We ran DFT-PBEsol on a neutral Pt-on-Bi antisite defect in BiPtSb (P2<sub>1</sub>3) (24-atom cell) and found that its density of states within about 0.4 eV of the Fermi energy is 0.352 states/eV per atom.
When Cu<sub>10</sub>HfY (Pmmm) is calculated with DFT-PBEsol, the density of states within about 0.4 eV of the Fermi energy is 0.602 states/eV per atom.
When a substitutional Mg impurity at the In site in InAuHf (P-6m2) (1 in 12) is calculated with DFT-HSE06 (remark: doubtful: the cells may differ in a second way, such as a distortion that only some of them made, so their differences needn't come from the stated change), the density of states within about 0.4 eV of the Fermi energy is 0.386 states/eV per atom.
When a neutral vacant O site in NpOSe (P4/nmm) (24-atom cell) is calculated with PBEsol+U, the density of states within about 0.4 eV of the Fermi energy is 0.275 states/eV per atom, the spin polarization ratio near the Fermi energy is 58.74 %, the net spin magnetisation per cell is 26.1 Bohr magnetons and the maximum site-projected spin moment is 3.073 Bohr magnetons.
When VAs<sub>4</sub> (C2/c) is calculated with v2-sregTM, the density of states within about 0.4 eV of the Fermi energy is 0.491 states/eV per atom.
When ordered HfBr<sub>2.5</sub>I<sub>0.5</sub> (Amm2) is calculated with rVV10, the density of states within about 0.4 eV of the Fermi energy is 0.494 states/eV per atom.
When a neutral Ge-on-Ti antisite in HfTiGe (P4/nmm) (24-atom cell) is calculated with DFT-r2SCAN, the density of states within about 0.4 eV of the Fermi energy is 0.606 states/eV per atom.
We ran N12 on a neutral Al-on-Y antisite defect in Al<sub>2</sub>GaNi<sub>4</sub>Y (R-3m) (32-atom cell) (remark: doubtful: the average over energy may be far from the value at the Fermi level itself, and can even change the other way) and found that its density of states within about 0.4 eV of the Fermi energy is 0.506 states/eV per atom.
When Pb substituting for Mo in β-MoB2 (R-3m) (1 in 8) is calculated with DFT-HSE06, the density of states within about 0.4 eV of the Fermi energy is 0.207 states/eV per atom.
When a neutral interstitial H atom in B1 zirconium nitride (32-atom cell) is calculated with DFT-PBEsol, the density of states within about 0.4 eV of the Fermi energy is 0.302 states/eV per atom.
We ran WC on a substitutional Zn impurity at the In site in Al<sub>2</sub>InC (P6<sub>3</sub>/mmc) (1 in 8) and found that its density of states within about 0.4 eV of the Fermi energy is 0.190 states/eV per atom.
When a neutral vacant Sb site (site 2 of 2) in Sn<sub>3</sub>In<sub>3</sub>Au<sub>4</sub>Sb<sub>2</sub> (Cm) (36-atom cell) is calculated with DFT-HSE06, the density of states within about 0.4 eV of the Fermi energy is 0.337 states/eV per atom.
We ran HSEsol on BiSc<sub>3</sub>C (R-3m) and found that its density of states within about 0.4 eV of the Fermi energy is 0.537 states/eV per atom.
When Sn substituting for Ti in Hf5TiN6 (P-6m2) (1 in 4) is calculated with SOGGA, the density of states within about 0.4 eV of the Fermi energy is 0.276 states/eV per atom.
We ran DFT-HSE06 on a neutral vacant Pd site (next to 2 Bi, 8 Pd and 2 Ti) in BiPd<sub>6</sub>Ti (P4/mmm) (32-atom cell) and found that its density of states within about 0.4 eV of the Fermi energy is 0.405 states/eV per atom.
When ordered Sr<sub>0.75</sub>Ca<sub>0.25</sub>FeO<sub>3</sub> (Amm2) is calculated with v2-sregTM, the density of states within about 0.4 eV of the Fermi energy is 0.230 states/eV per atom, the spin polarization ratio near the Fermi energy is -26.75 % and the maximum site-projected spin moment is 3.000 Bohr magnetons.
When a substitutional Te impurity at the Se site (6-fold site) in ZrSc<sub>6</sub>Se<sub>8</sub> (I4/mmm) (1 in 16) is calculated with DFT (LDA), the density of states within about 0.4 eV of the Fermi energy is 0.522 states/eV per atom.
When Cu substituting for Se (site 1 of 3) in HfSe3 (P21/m) (1 in 24) is calculated with rVV10, the density of states within about 0.4 eV of the Fermi energy is 0.155 states/eV per atom.
We ran HISS on Co substituting for Cu in AgCu4 (C2/m) (1 in 24) and found that its density of states within about 0.4 eV of the Fermi energy is 0.199 states/eV per atom, its spin polarization ratio near the Fermi energy is -1.07 %, its net spin magnetisation per cell is 1.968 Bohr magnetons and its maximum site-projected spin moment is 1.984 Bohr magnetons.
We ran DFT-PBEsol on a neutral Ge-on-Fe antisite in Mn2FeGe3 (Cmmm) (36-atom cell) and found that its density of states within about 0.4 eV of the Fermi energy is 0.622 states/eV per atom, its spin polarization ratio near the Fermi energy is -20.46 %, its net spin magnetisation per cell is 26.69 Bohr magnetons and its maximum site-projected spin moment is 1.871 Bohr magnetons.
When CuPdCa<sub>2</sub>P<sub>2</sub> (P-6m2) is calculated with DFT-r2SCAN (remark: doubtful), the density of states within about 0.4 eV of the Fermi energy is 0.238 states/eV per atom.
When a substitutional Ta impurity at the Nb site (next to 3 Hf, 3 Mo and 6 Nb) in Mo<sub>3</sub>Nb<sub>2</sub>Hf<sub>3</sub>C<sub>4</sub> (P3m1) (25% Ta) is calculated with r²SCAN+SOC, the density of states within about 0.4 eV of the Fermi energy is 0.670 states/eV per atom.
We ran DFT-HSE06 on a neutral H interstitial in Sr3BiS4 (I4/mmm) (32-atom cell) and found that its density of states within about 0.4 eV of the Fermi energy is 0.116 states/eV per atom.
We ran r²SCAN+SOC on a substitutional Sc impurity at the Zr site in Zr<sub>3</sub>YN<sub>4</sub> (Pm-3m) (1 in 12) and found that its density of states within about 0.4 eV of the Fermi energy is 0.274 states/eV per atom.
When Ga<sub>3</sub>Co<sub>2</sub>Ti<sub>3</sub> (P31m) is calculated with AM05, the density of states within about 0.4 eV of the Fermi energy is 0.611 states/eV per atom.
We ran HSEsol on a neutral vacant S site (site 3 of 3) in ordered HfS<sub>0.75</sub>Se<sub>0.75</sub>Te<sub>0.5</sub> (P1) (24-atom cell) and found that its density of states within about 0.4 eV of the Fermi energy is 0.216 states/eV per atom.
We ran WC on Rb4Fe2S5 (P-1) (remark: not the ground state) and found that its density of states within about 0.4 eV of the Fermi energy is 0.425 states/eV per atom, its spin polarization ratio near the Fermi energy is 27.82 % and its maximum site-projected spin moment is 3.019 Bohr magnetons.
When a substitutional Al impurity at the Si site (site 5 of 7) in ordered Ge<sub>0.0625</sub>Si<sub>0.9375</sub> (R3) (1 in 30) is calculated with GFN1-xTB (tight binding), the density of states within about 0.4 eV of the Fermi energy is 0.288 states/eV per atom.
When a neutral vacant Ru site in FeRuCaSi<sub>2</sub> (I-4m2) (25-atom cell) is calculated with r²SCAN+rVV10 (remark: doubtful: the cells may be in different spin or electronic states, so their differences needn't come from the stated change), the density of states within about 0.4 eV of the Fermi energy is 0.584 states/eV per atom.
When iron replacing aluminum (Fe(Al)) in AlMoTa2N2 (P4/nmm) (substituted fraction x = 1/8) is calculated with DFT-r2SCAN, the density of states within about 0.4 eV of the Fermi energy is 0.283 states/eV per atom.
When a neutral interstitial B atom in GaRh<sub>7</sub> (Fm-3m) (32-atom cell) is calculated with TM (remark: doubtful: the average over energy may be far from the value at the Fermi level itself, and can even change the other way), the density of states within about 0.4 eV of the Fermi energy is 1.003 states/eV per atom.
When ZrCuSn (P63mc) is calculated with DFT (LDA), the density of states within about 0.4 eV of the Fermi energy is 0.432 states/eV per atom.